First-principles data

r²SCAN+SOC predicts that AuAgGa2 (Cmcm) (on the lattice of AuZnGa2) has a calculated energy gap of 0.00 eV.
r2SCAN predicts that cubic SnK₂Cl₆ (Fm-3m, #225) has an a of 10.01 Å, a density ρ of 2.717 g/cm³ and an average nearest-neighbour interatomic distance of 2.685 Å. When it is measured, a = 9.99 Å (K2PtCl6 type (J1_1)) and the density is 2.71 g/cm³ (cubic).
revTPSS gives nickeline (NiAs) (P63/mmc) a D(E) averaged from about 0.2 eV below to about 0.2 eV above EF of 0.533 states/eV per atom and a Fermi velocity averaged over the Fermi surface of 5.696 10⁵ m/s.
r²SCAN+D3(BJ) predicts that ZrS3 (Cmcm) (at 4.5 GPa) has a calculated energy gap of 0.98 eV. Measurements on ZrS3 (monoclinic, P21/m) at ambient pressure find an optical gap of 2.17 eV (single crystal, optical transmission).
PBE+U predicts that CdPd₇Gd₆ (R-3, #148) has an E_form of -0.77 eV atom⁻¹.
PBEsol predicts that Cr₄Ta₃ (I4/mmm, #139) has a calculated energy gap of 0.00 eV.
r2SCAN predicts that Ru₃Nb₂Ta₃ (Cmmm, #65) has an E_form of -0.31 eV atom⁻¹.
PET-OMat-S (machine-learned potential) gives CdLi₂GeTe₄ (I-42m, #121) a bulk modulus K of 26 GPa.